First-principles data

Ca₃GeSe₃S (I-4, tetragonal) | r2SCAN+rVV10 | magnetic moment per atom 0.00 μB/atom
calcium tin arsenide (CaSnAs₂) (I-42d, tetragonal) | r²SCAN | magnetic moment per atom 0.00 μB/atom
EuGe₁₅SiTe₃₁ (P1, triclinic) | r2SCAN+rVV10 (remark: the magnetic order is undecided) | magnetic moment per atom 0.15 μB/atom
Ba₃Cu(PF₆)₈ (Amm2, orthorhombic) | HSE06+D3 (remark: the magnetic order is undecided) | magnetic moment per atom 0.02 μB/atom
calcium gold antimonide (CaAuSb) (F-43m, cubic) | r²SCAN | magnetic moment per atom 0.00 μB/atom
Ba3Sc2Cr2As2O5 (I4/mmm) | r²SCAN | magnetic moment per atom 0.00 μB/atom
SmHf₂Rh₃ intermetallic (P4/mmm, tetragonal) | r²SCAN (remark: 4f moments left out) | magnetic moment per atom 0.00 μB/atom
Ba₇Ti₃₂TeO₇₂ (Amm2, orthorhombic) | r²SCAN | magnetic moment per atom 0.00 μB/atom
Th(CN2)2 (R-3) | r²SCAN | magnetic moment per atom 0.00 μB/atom
Ag₂CdSnSe₂S₂ (C2, monoclinic) | r2SCAN+rVV10 | magnetic moment per atom 0.00 μB/atom
Ti21W2O48 (P222) | r2SCAN+U | magnetic moment per atom 0.00 μB/atom
ordered Sn₀.₅Ge₀.₅O₂ (Cmmm, orthorhombic) | HSE | magnetic moment per atom 0.00 μB/atom
Re7MnB16 (Pmma) | r²SCAN (remark: the magnetic order is undecided) | magnetic moment per atom 0.00 μB/atom
Ta9Zn2 (P-1) | r²SCAN | magnetic moment per atom 0.00 μB/atom
Mg20Zn7Mn8O35 (R-3) | r²SCAN (remark: the magnetic order is undecided) | magnetic moment per atom 0.00 μB/atom
Cu₃Ag intermetallic (P4/nmm, tetragonal) | r²SCAN | magnetic moment per atom 0.00 μB/atom
chromium cobalt phosphide (CrCoP) (P-62m, hexagonal) | r²SCAN | magnetic moment per atom 0.00 μB/atom
TiGeO4 (I-4m2) | r2SCAN+rVV10 | magnetic moment per atom 0.00 μB/atom
CuVO3 (Pna21) | r2SCAN+U | magnetic moment per atom 0.00 μB/atom
Cu₆Sn₅ intermetallic (C2/m, monoclinic) | GGA-PBEsol | magnetic moment per atom 0.00 μB/atom
ScAl₂SiSe₄ (P-3m1, trigonal) | HSE | magnetic moment per atom 0.00 μB/atom
BiSc2SbO8 (Imm2) | r2SCAN+rVV10 | magnetic moment per atom 0.00 μB/atom
Re16C5N3 (P-6m2) | r²SCAN | magnetic moment per atom 0.00 μB/atom
Ni₃Pt₁₃Cu₂ intermetallic (P31m, trigonal) | r²SCAN | magnetic moment per atom 0.23 μB/atom
titanium aluminum germanide (TiAlGe) (Cmcm, orthorhombic) | r²SCAN | magnetic moment per atom 0.00 μB/atom
BaTiW29Al4Ge2B32 (Cm) | r²SCAN | magnetic moment per atom 0.00 μB/atom
RuRhIr₂Pt₂ intermetallic (P2/m, monoclinic) | r²SCAN | magnetic moment per atom 0.00 μB/atom
RbSr₂GdSn₁₂O₁₆ (P3, trigonal) | r2SCANh (remark: the magnetic order is undecided) | magnetic moment per atom 0.22 μB/atom
Zr2VW2ReO16 (P-1) | r2SCAN+rVV10 | magnetic moment per atom 0.00 μB/atom
lead bismuth iridium oxide (Pb₃BiIr₄O₁₄) (Pmma, orthorhombic) | r²SCAN | magnetic moment per atom 0.00 μB/atom
CoPt₂ intermetallic (C2/m, monoclinic) | r²SCAN (remark: the magnetic order is undecided) | magnetic moment per atom 0.88 μB/atom
BaFeNiCuGe₂ (P-6m2, hexagonal) | r²SCAN | magnetic moment per atom 0.00 μB/atom